Computed values

PtPdCoMn (Pmm2, no. 25), at the lattice parameters of MnCoPdNi by LDA => magnetic moment 1.34 μ_B/atom
NiFeN (P4/mmm, no. 123), biaxially strained by +1.5% in the (001) plane by PBEsol => magnetic moment 0.77 μ_B/atom